Calculated properties

majindeite (Mg2Mo3O8); r2SCAN+U; ab-plane effective electron mass: 7.4 mₑ; conduction-band effective mass along c: 14 mₑ
Li2BaTcCl8 (P-1, No. 2); r2SCAN+rVV10; electron effective mass at 19° from the normal to the ab plane: 28 mₑ
RbDyMgTe3 (Cmcm, No. 63); r2SCAN+rVV10; electron effective mass along a: 0.23 mₑ; electron effective mass along b: 1.1 mₑ; conduction-band effective mass along c: 1.1 mₑ
SrTcN3 (C2/c, No. 15); r²SCAN; m_e* at 3° from c: 1.9 mₑ; electron effective mass along b: 3.8 mₑ; electron effective mass at 3° from the normal to the bc plane: 8.9 mₑ